crystal	system	functional	remark	result
reaction WOCl4(g) + 2 SiCl4(g) + 7 H2(g) → WSi2(s) + 12 HCl(g) + H2O(g)	-	RPBE//rev-vdW-DF2	this method missed its lab check, putting depositions too far uphill	reaction energy from total electronic energies 5.80 eV; Gibbs reaction energy at 200 °C, all gases at 1 bar each 3.61 eV; Gibbs reaction energy at 300 °C, all gases at 1 bar each 3.11 eV; Gibbs reaction energy at 400 °C, all gases at 1 bar each 2.62 eV
the reaction CH3NH* → CH2NH* + H* on Co/Si-terminated CoSi2(110)	-	r2SCAN+rVV10//rev-vdW-DF2	not checked against measurements	ΔE_rxn (species adsorbed separately) 0.40 eV
gas-phase dissociation Mo(allyl)2 → Mo(allyl) + allyl	-	PBE0-D3(BJ)//ωB97X-D3(BJ)	not checked against measurements; a ground state's spin is unsure	BDE at 0 K 3.12 eV
Cu(111) (clean surface)	(cyclopentadienyl)tris(dimethylamido)hafnium adsorbed on a full inhibitor layer of pivalic acid (bound by tBuCOOH → C5H9O2* + ½ H2; 3.4 per nm²), less one molecule per cell,, 1.48 nm² cell	rev-vdW-DF2//r2SCAN+rVV10	not checked against measurements; the inhibitors move aside, over an unknown barrier	energy change on adsorption of the intact molecule (negative if bound) -0.93 eV
glassy InGaZnO4	O atom (bonded to 2 In, 1 Ga and 1 Zn; 2.79 Å from the defect) at an O vacancy holding one H (charge -1; as H on metal; the missing O was bonded to 1 In, 2 Ga and 1 Zn; nearest metals Ga at 1.8 Å, Ga at 2.1 Å, In at 2.3 Å, Zn at 2.4 Å and In at 3.7 Å)	HSE06 on r2SCAN geometries	such values missed their lab check; a learned potential made the glass; metals trap two of the electrons, and in HSE06 such forms are almost never as stable as charge +1	¹⁷O quadrupolar coupling constant C_Q 2.72 MHz
AlHMe2 adsorbed on amorphous SiO2 with 4.1 OH per nm²	coverage 0.69 per nm², intact	ωB97M-V//r2SCAN+rVV10	the same calculation in r2SCAN+rVV10 missed its lab check; one small patch, and a learned potential made the glass; counts from the monomer, though the vapour can be largely dimers; the surface is metastable, as it has a lower form; at best metastable, as a reacted form is lower in r2SCAN+rVV10	E_ads (negative for stable adsorption) -1.26 eV
a free-standing (100) film of 6 cation layers cut from monoclinic (P21/c) Hf0.5Zr0.5O2	Hf and Zr in alternate planes, with 2 × (O replaced by NH) on each face per 27 Å² cell	r2SCAN+rVV10	not checked against measurements	mean bond length of N bound to 4 cations (inside the film) 2.12 Å; mean Bader charge of N bound to 4 cations (inside the film) -1.66 e
amorphous Si3N4 with 4.3 NH2 and 4.3 NH per nm²	reaction N-H* + Ru(EtCp)2 → N-Ru(EtCp)* + EtCpH (Ru(EtCp)2 = bis(ethylcyclopentadienyl)ruthenium) at a full inhibitor layer of pivalic acid (bound by tBuCOOH + NH2* → C5H9O2* + NH3; 3.4 per nm²), less one molecule per cell,, 1.16 nm² cell	HSE06-D3(BJ)//r2SCAN+rVV10	not checked against measurements; a higher saddle may lie on the way; its edge-sharing tetrahedra may be unusually reactive; one patch of a glass that a learned potential made; the slab has a lower form	TS energy relative to separated reactants 3.58 eV; activation energy from the adsorbed state 4.43 eV; change in transition-state energy due to the inhibitor (inhibited − uninhibited, most favorable site on each) 1.90 eV